formula  space group  system  functional  result
HfGeTe  No. 129  -  r2SCAN+D4, for the best-conducting or the mean polarisation  energy of the lowest plasmon for the best-conducting or the mean polarisation 18.27 eV
Tl2PoI6  No. 225  -  r2SCAN+rVV10  theoretical least direct gap 1.97 eV
TiNa2Br6  No. 148  -  r2SCAN+rVV10  density 3.75 g/cm³; cohesive energy 3.31 eV/atom
NbBiHTe  No. 160  -  PBE  density 8.11 g/cm³; energy above competing phases 41 meV/atom; cohesive energy 3.77 eV/atom; states at Fermi level 0.87 per eV per atom
SnCa6N2Se  No. 123  -  r2SCAN  theoretical least direct gap 0.46 eV
LuAuO2  R-3m  -  HSE06  energy of formation -2.3 eV/atom
SrNa4As2  No. 166  -  r2SCAN+rVV10  volume 25 Å³/atom
La4Si3  No. 2  -  r2SCAN  density 5.59 g/cm³; energy above competing phases 68 meV/atom; cohesive energy 4.94 eV/atom; states at Fermi level 0.49 per eV per atom
Cu4BaRaAs4  No. 65  wavelength: 633, thickness: 10  PBEsol, for the best-conducting or the mean polarisation  energy of the lowest plasmon for the best-conducting or the mean polarisation 1.55 eV
Ir2Mg3H5  No. 8  -  r2SCAN  net moment 0.0 μB/atom
RbNbO3  R3m  -  DD-r2SCANH with spin-orbit coupling  excess of the least direct gap over the band gap by DD-r2SCANH 0.80 eV
VNiCs2Br6  No. 225  -  r2SCAN+U+rVV10  density 4.87 g/cm³; energy above competing phases 81 meV/atom